With DFT-HSE06, we obtain for Ba2SeH2(10-11) (P-3m1, trigonal) (film thickness 6.9 Å) a calculated band gap Eg of 2.84 eV. Calculations on La2AgP2O(110) (C2/m, monoclinic) (film thickness 4.0 Å) with HISS+SOC yield a calculated band gap Eg of 1.29 eV. Calculations on Pd2Ni6N (Fm-3m, cubic) with r2SCAN+rVV10 yield a calculated band gap Eg of 0.00 eV. Calculations on ordered SrS0.2Se0.8 (I4/mmm, tetragonal) with HISS yield a calculated band gap Eg of 3.49 eV. Calculations on La5AgIn4(110) (P4/mmm, tetragonal) (film thickness 5.2 Å) with DFT-r2SCAN yield a calculated band gap Eg of 0.00 eV. Calculations on the (11-20) surface of HfCuZn (P-6m2) (10.7 Å film) with DFT-HSE06 yield a calculated band gap Eg of 0.00 eV. Calculations on ordered Rb0.5K0.5Cl2 (P-1, triclinic) with evGW0@r2SCAN yield a calculated band gap Eg of 5.78 eV. With HISS+SOC, we obtain for ordered Rb0.5K0.5BiO2(100) (C2, monoclinic) (film thickness 6.5 Å) a calculated band gap Eg of 3.74 eV. With DFT-HSE06, we obtain for the (001) surface of CaLa2Ni4Ga2 (C2/m) (8.0 Å film) a calculated band gap Eg of 0.00 eV. With DFT-HSE06, we obtain for MgCu2SiSe3Te(010) (Cm, monoclinic) (film thickness 8.2 Å) a calculated band gap Eg of 2.55 eV. With DFT-HSE06, we obtain for ordered Ba3Mo0.5W1.5O9 (R3, rhombohedral) a calculated band gap Eg of 4.67 eV. Calculations on Zr3C2O(010) (C2/m, monoclinic) (film thickness 9.8 Å) with HISS yield a calculated band gap Eg of 0.00 eV.